Calculated properties

formula; system; method; remark; result
a-InGaZnO4 cooled at a rate of 270 × 10¹² K/s; "O atom (bonded to 2 In and 1 Zn; 2.87 Å from the defect) at an O vacancy holding one H (charge +1; as H on metal; the missing O was bonded to 1 In, 1 Ga and 2 Zn; nearest metals Ga at 1.9 Å, Zn at 2.4 Å, Zn at 2.5 Å, In at 2.8 Å and Ga at 3.3 Å)"; LAK on r²SCAN geometries; "such values missed their lab check; a learned potential made the glass"; ¹⁷O C_Q 3.92 MHz
In-Ga-Zn oxide (amorphous, 2:2:1 metal atomic ratio); O atom (bonded to 2 Ga and 1 Zn at 1.83 to 1.90 Å), defect-free, quenched sample 5; HSE06 on r²SCAN geometries; "such values missed their lab check; a learned potential made the glass"; ¹⁷O C_Q 6.02 MHz
amorphous In-Ga-Zn oxide (In:Ga:Zn = 1:1:2); "O atom (bonded to 2 In and 2 Zn; 3.97 Å from the defect) at an O vacancy (charge 0; the missing O was bonded to 2 Ga and 1 Zn; nearest metals Ga at 1.4 Å, Ga at 1.4 Å, Zn at 2.1 Å, In at 3.1 Å and Zn at 3.2 Å)"; r²SCAN; "such values missed their lab check; a learned potential made the glass"; "¹⁷O C_Q -1.91 MHz; electric field gradient asymmetry parameter 0.78"
In-Ga-Zn oxide (amorphous, 1:1:4 metal atomic ratio); "O atom (bonded to 1 In, 1 Ga and 2 Zn; 2.89 Å from the defect) at an O vacancy (charge +2; the missing O was bonded to 1 In, 1 Ga and 1 Zn; nearest metals In at 2.3 Å, Zn at 2.5 Å, Ga at 2.7 Å, In at 3.4 Å and In at 3.5 Å)"; LAK on r²SCAN geometries; "such values missed their lab check; a learned potential made the glass; the sign means little, as η is near 1"; ¹⁷O C_Q 2.79 MHz